DFT results

aqueous [Ti(C5H7O2)2(H2O)2]²⁺, octahedral, singlet, ligand bound by 4 carbonyl O; ligand, in any protonation state: acetylacetonate; B3LYP-D4/C-PCM with 12 explicit outer waters; mean bond length from Ti to the ligand's carbonyl O: 1.942 Å; mean titanium–oxygen distance for inner-sphere water ligands: 1.978 Å; count of donated hydrogen bonds to outer-sphere water: 4; hydrogen-bond number N_HB (donor: outer waters, acceptor: solute): 2